AuGaSe2 [Pna21], (100) surface, 10.1 Å film by GGA-PBEsol -> average nearest-neighbor distance ⟨d_NN⟩ 2.445 angstrom, z_max − z_min of the slab's atomic positions 7.775 angstrom, shortest interatomic distance 2.377 angstrom
Ag8Al [I4/mmm], (100) surface, 4.3 Å film by r²SCAN -> average nearest-neighbor distance ⟨d_NN⟩ 2.793 angstrom, z_max − z_min of the slab's atomic positions 2.776 angstrom, shortest interatomic distance 2.763 angstrom
Fe1 Ir3 Zn2(010) surface [Cmmm], 12.7 Å thick layer by GGA-PBEsol -> average nearest-neighbor distance ⟨d_NN⟩ 2.558 angstrom, z_max − z_min of the slab's atomic positions 11.11 angstrom, shortest interatomic distance 2.540 angstrom
Al1 Mn2 O6, (10-10) film, film thickness ~8 Å, plane indexed on the ordered lattice, Fe replacing the outermost Mn atoms by GGA-PBEsol -> average nearest-neighbor distance ⟨d_NN⟩ 1.782 angstrom, out-of-plane distance between the outermost atoms 6.957 angstrom, minimum distance d_min from a substitution site to any atom in the rest of the slab 1.704 angstrom
InGaS2Se [Cmc21], sheet, 2 layers by HSE06+D3 -> average nearest-neighbor distance ⟨d_NN⟩ 2.351 angstrom, out-of-plane distance between the outermost atoms 17.33 angstrom, average spacing between neighboring layers 9.942 angstrom
Lu1 O4 W1(010) surface [P2/c], 16.4 Å thick layer by r²SCAN -> average nearest-neighbor distance ⟨d_NN⟩ 1.941 angstrom, z_max − z_min of the slab's atomic positions 15.55 angstrom, shortest interatomic distance 1.809 angstrom
La1 Mg5 Y2(100) surface [I4/mmm], 5.3 Å thick layer by r²SCAN -> average nearest-neighbor distance ⟨d_NN⟩ 3.184 angstrom, z_max − z_min of the slab's atomic positions 3.541 angstrom, shortest interatomic distance 3.168 angstrom
thortveitite-type scandium pyrogermanate(110) surface, 10.3 Å thick layer by HSE -> average nearest-neighbor distance ⟨d_NN⟩ 1.802 angstrom, z_max − z_min of the slab's atomic positions 9.485 angstrom, shortest interatomic distance 1.725 angstrom
TbAgTe2 [P-421m], (001) surface, 9.4 Å film by GGA-PBEsol (remark: not the ground state) -> average nearest-neighbor distance ⟨d_NN⟩ 2.894 angstrom, z_max − z_min of the slab's atomic positions 7.577 angstrom, shortest interatomic distance 2.869 angstrom
As4 Ga5 P1(100) surface [I-4m2], 7.9 Å thick layer by HSE -> average nearest-neighbor distance ⟨d_NN⟩ 2.411 angstrom, z_max − z_min of the slab's atomic positions 6.614 angstrom, shortest interatomic distance 2.334 angstrom
Rh5 Ti1 Zn2(100) surface [I4/mmm], 9.8 Å thick layer by r²SCAN -> average nearest-neighbor distance ⟨d_NN⟩ 2.577 angstrom, z_max − z_min of the slab's atomic positions 8.160 angstrom, shortest interatomic distance 2.510 angstrom
C1 Ge1 Si1 Sn1(100) surface [Pmm2], 12.6 Å thick layer by r²SCAN -> average nearest-neighbor distance ⟨d_NN⟩ 2.176 angstrom, z_max − z_min of the slab's atomic positions 12.00 angstrom, shortest interatomic distance 1.864 angstrom